Computed values

## monoclinic CsKIn2O2 [Cm], shear strain of +1.2% between the [001] and [010] directions
PBEsol results
remark: without LO-TO splitting
highest optical phonon frequency at Γ: 378 cm⁻¹

## tetragonal LiZn2GaS4 [I-42m], at 10 gigapascals
r²SCAN results
remark: without LO-TO splitting
highest optical phonon frequency at Γ: 519 cm⁻¹

## Zr3RhNi2 [P4/mmm]
HSE12s results
remark: doubtful: this method may have relaxed the cell to another structure than the given one; without LO-TO splitting
highest optical phonon frequency at Γ: 202 cm⁻¹

## AgBi3S6 [P-1]
r²SCAN results
remark: without LO-TO splitting
highest optical phonon frequency at Γ: 325 cm⁻¹

## tetragonal Cs4TlI4Cl [I4], under uniaxial strain of -1.6% in the [100] direction
HSE06 results
remark: without LO-TO splitting
highest optical phonon frequency at Γ: 101 cm⁻¹

## hydrogen bromide phase III
rVV10 results
remark: without LO-TO splitting
highest optical phonon frequency at Γ: 2185 cm⁻¹

## orthorhombic Ca2PF [Pmmn], +3% (001) biaxial strain, out-of-plane dimension fixed
HSE06 results
remark: without LO-TO splitting
highest optical phonon frequency at Γ: 317 cm⁻¹

## PtB [Cmcm], on the lattice of NiB
PBEsol results
remark: without LO-TO splitting
highest optical phonon frequency at Γ: 921 cm⁻¹

## monoclinic In2Al2SbAs3 [Cm]
PET-OMat-S+D3(BJ) (machine-learned potential) results
remark: without LO-TO splitting
highest optical phonon frequency at Γ: 352 cm⁻¹

## orthorhombic silver(III) oxide (Ag2O3) [Fdd2], biaxially strained by -3% in the (100) plane
HSE06 results
remark: without LO-TO splitting
highest optical phonon frequency at Γ: 634 cm⁻¹

## RuPdZnGa [Pmmm]
PET-OMAD-S (machine-learned potential) results
remark: without LO-TO splitting
highest optical phonon frequency at Γ: 251 cm⁻¹

## tetragonal RbNaCa2P2 [P4mm]
r²SCAN results
remark: without LO-TO splitting
highest optical phonon frequency at Γ: 264 cm⁻¹

## tetragonal MgHgSi2P4 [I-4]
PET-OMAD-S (machine-learned potential) results
remark: without LO-TO splitting
highest optical phonon frequency at Γ: 474 cm⁻¹

## tetragonal NiZnAl [P42/mmc]
PBEsol results
remark: without LO-TO splitting
highest optical phonon frequency at Γ: 360 cm⁻¹

## orthorhombic Ba2Cu3S5 [Cmmm]
PBEsol results
remark: without LO-TO splitting
highest optical phonon frequency at Γ: 358 cm⁻¹

## orthorhombic germanium monoxide (GeO) [Pmn21]
r²SCAN+rVV10 results
remark: without LO-TO splitting
highest optical phonon frequency at Γ: 619 cm⁻¹

## Zr2TiAu [P4/mmm]
r²SCAN results
remark: without LO-TO splitting
highest optical phonon frequency at Γ: 239 cm⁻¹

## NbPtSi [Pnma]
PBEsol results
remark: without LO-TO splitting
highest optical phonon frequency at Γ: 430 cm⁻¹

## trigonal In5BAs2Sb4 [P3m1]
r²SCAN results
remark: without LO-TO splitting
highest optical phonon frequency at Γ: 588 cm⁻¹

## tetragonal Zr2CuSn [P4/mmm], at the lattice parameters of Ti2CuSn
PBEsol results
remark: without LO-TO splitting
highest optical phonon frequency at Γ: 296 cm⁻¹

## Al2S2Se [Immm]
PET-MAD-S 1.6 (machine-learned potential) results
remark: without LO-TO splitting
highest optical phonon frequency at Γ: 400 cm⁻¹

## MnGaGe [P4/nmm], +1.5% shear strain between [110] and [001]
PET-OMat-S (machine-learned potential) results
remark: without LO-TO splitting
highest optical phonon frequency at Γ: 261 cm⁻¹

## Rb2WOCl5 [I4mm], +1.5% uniaxial strain along [001], other dimensions held
PBEsol results
remark: without LO-TO splitting
highest optical phonon frequency at Γ: 949 cm⁻¹

## cubic Pb2AlTaO6 [Fm-3m]
AM05 results
remark: without LO-TO splitting
highest optical phonon frequency at Γ: 833 cm⁻¹

## tetragonal Mn2PtGe [P4/mmm], uniaxial [100] strain of -3.6%, laterally clamped
SevenNet-0 (machine-learned potential) results
remark: without LO-TO splitting
highest optical phonon frequency at Γ: 187 cm⁻¹

## monoclinic Y5Si [C2/m]
PET-OMat-S (machine-learned potential) results
remark: without LO-TO splitting
highest optical phonon frequency at Γ: 322 cm⁻¹

## Sr2Au [I4/mcm]
PBEsol results
remark: without LO-TO splitting
highest optical phonon frequency at Γ: 128 cm⁻¹

## ZnSiN2 [I-42d]
r²SCAN results
remark: without LO-TO splitting
highest optical phonon frequency at Γ: 894 cm⁻¹

## hexagonal PdIrGe [P63mc]
PET-OMat-S (machine-learned potential) results
remark: without LO-TO splitting
highest optical phonon frequency at Γ: 231 cm⁻¹

## RbNiSe2 [I-4m2]
PET-OMat-S (machine-learned potential) results
remark: without LO-TO splitting
highest optical phonon frequency at Γ: 268 cm⁻¹

## tetragonal Ni2WCu [P4/mmm]
LDA results
remark: without LO-TO splitting
highest optical phonon frequency at Γ: 283 cm⁻¹

## orthorhombic In5As3SO2 [Pmm2]
PET-OMat-S (machine-learned potential) results
remark: without LO-TO splitting
highest optical phonon frequency at Γ: 469 cm⁻¹